Simulation summary

## K2LiVS4 (space group Fddd, no. 70), +1% biaxial strain in the (001) plane
PBEsol+U results
calculated band gap: 1.8 eV

## simple cubic Si, started as R-3m
rev-vdW-DF2 results
calculated band gap: 0.0 eV
measured: Si (adamantine, Fd-3m): band gap 1.12 eV (300 K)

## h-BN (space group P63/mmc, no. 194), at 2 GPa
rev-vdW-DF2 results
calculated band gap: 3.2 eV
measured: BN (hexagonal, P63/mmc) at ambient pressure: band gap 5.95 eV (single crystal, direct)

## SnSi4 (space group R3m, no. 160)
optB88-vdW results
calculated band gap: 0.2 eV

## orthorhombic Ba2SiO4 (space group Pnma, no. 62), at 8 GPa
DFT (PBEsol) results
calculated band gap: 5.0 eV

## HgIn (space group R-3m, no. 166), on the lattice of TlIn
DFT (PBE) results
calculated band gap: 0.0 eV
measured: unstrained HgIn (R-3m): band gap 0 eV (a metal, no gap)

## W2MoIrO8 (space group Cmm2, no. 35)
revTPSS results
calculated band gap: 0.0 eV

## fluorite CdF2
HSE06@PBE results
calculated band gap: 4.9 eV
measured: band gap 8.0 eV (approximate)

## Hf2ZrSnO8 (space group Pmm2, no. 25)
DFT (r2SCAN) results
calculated band gap: 3.2 eV

## GeSi7 (space group Pm, no. 6)
hybrid DFT (HSE06) results
calculated band gap: 0.9 eV

## MgCdZn3O5 (space group R3m, no. 160), +1.5% biaxial strain in the (10-10) plane
DFT (PBE) results
calculated band gap: 0.5 eV

## Ga4TeSe2S (space group P3m1, no. 156), +3% biaxial strain in the (0001) plane
revPBE+D3(BJ) results
calculated band gap: 0.3 eV